Simulation summary

PET-MAD-S 1.6 (machine-learned potential) predicts that InAl2AsBi2 in P3m1 (remark: without LO-TO splitting) has a highest optical phonon frequency at Γ of 312 cm-1.
DFT-r2SCAN gives Ba2ZnNAs in P2_1/m, monoclinic a wavenumber of the lowest-lying optical phonon at the Brillouin zone centre (negative if imaginary) of 56.14 cm-1, a Tr(κL)/3 at 300 K of 2.375 W/(m·K) and an orientation-averaged phonon thermal conductivity at 300 K for isotopically pure material of 2.387 W/(m·K).
r2SCAN+rVV10 gives Nb3VO10 in Pm, monoclinic a computed band gap of 2.01 eV.
DFT-PBEsol gives RuPdZnGa in Pmmm, orthorhombic a mean atomic volume of 13.5 Å³/atom.
rev-vdW-DF2 predicts that Ba2CrNbS4O2 in I4/mmm, tetragonal (remark: not the ground state) has a net magnetization of 0.29 Bohr magnetons per atom.
DFT-r2SCAN gives Ni4GaAl3 in P4/mmm a formation energy from the elements of -0.60 eV per atom.
DFT-PBEsol predicts that Sn3GeO8 in P-4m2, tetragonal (+2% biaxial strain in the (110) plane) (remark: doubtful) has a static k value of 15.7.
MS2 gives Zn2HfO4 in Cmmm, orthorhombic (remark: doubtful) a hole conductivity effective mass (directional harmonic mean) of 1.699 m0.
MACE-MPA-0 (machine-learned potential) gives SrHg3Ga in I4mm, tetragonal (on the lattice of SrZn3Ga) a wavenumber of the lowest-lying optical phonon at the Brillouin zone centre (negative if imaginary) of 36.50 cm-1.
DFT-PBEsol gives SiO2 in C222_1, orthorhombic (at 2 GPa) a ΘD (elastic) of 436.3 K. Experiment gives SiO2 (hexagonal, P3121) at ambient pressure a Debye temperature of 602 K (from elastic constants, from elastic data).
DFT-HSE06 predicts that Ru2GaAl in Fm-3m, cubic has a density of electronic states g(E) within roughly 0.2 eV on either side of the Fermi level of 0.612 states/eV per atom and a mean Fermi speed of 6.906 10⁵ m/s.
DFT-PBEsol predicts that MgHe2TiF6 in Fm-3m, cubic (remark: without LO-TO splitting) has a highest optical phonon frequency at Γ of 661 cm-1.
DFT-r2SCAN predicts that ScAu5 in P4/mmm, tetragonal (on the lattice of YAu5) has a density of electronic states g(E) within roughly 0.2 eV on either side of the Fermi level of 0.368 states/eV per atom, an isotropically averaged Drude plasma energy of 5.347 eV, a basal-plane Drude plasma energy ħω_p of 5.412 eV, a Drude plasma energy ħω_p along the c axis of 5.213 eV, a product of resistivity and electron mean free path, averaged over directions of 13.30 10⁻¹⁶ Ω m² and a basal-plane ρλ of 13.58 10⁻¹⁶ Ω m².
DD-PBE0 predicts that Mg2CdSe3 in Cc, monoclinic has a computed band gap of 3.23 eV.
DFT-r2SCAN predicts that LiAlSnS4 in I-4, tetragonal has an electron effective mass of 0.51 m0.
DFT-r2SCAN predicts that ScZrBi in P4/nmm, tetragonal has a computed band gap of 0.00 eV.